DFT results

AgBS2 (I-42d) was studied in DFT-PBEsol, where its hole effective mass (harmonic mean over directions) equals 0.702 m0, its shear modulus (VRH average) equals 24.68 GPa, its Hill-averaged Young's modulus equals 68.68 GPa, its second-order elastic constant C11 equals 154.2 GPa, its second-order elastic constant C12 equals 92.16 GPa and its second-order elastic constant C13 equals 88.20 GPa.
ZnInGaTe4 (I-4) was studied in DFT-PBEsol, where its hole effective mass (harmonic mean over directions) equals 0.179 m0, its shear modulus (VRH average) equals 18.67 GPa, its Hill-averaged Young's modulus equals 47.05 GPa, its second-order elastic constant C11 equals 50.69 GPa, its second-order elastic constant C12 equals 29.44 GPa and its second-order elastic constant C13 equals 22.33 GPa.
lithium gallium sulfide (I-42d) was studied in DFT-r2SCAN, where its hole effective mass (harmonic mean over directions) equals 0.624 m0 and its highest Γ-point phonon frequency of the simulation cell equals 379.5 cm^-1.
RbBeBr3 (Cmc21) was studied in DFT-r2SCAN, where its hole effective mass (harmonic mean over directions) equals 1.572 m0 and its highest Γ-point phonon frequency of the simulation cell equals 542.8 cm^-1.